When Y2Cu4GaGe3 [P-4m2] is calculated with r2SCAN meta-GGA, the average Bader volume per Y atom is 15.6 Å3, the average Bader volume per Cu atom is 14.9 Å3, the average Bader volume per Ga atom is 16.5 Å3 and the average Bader volume per Ge atom is 19.6 Å3.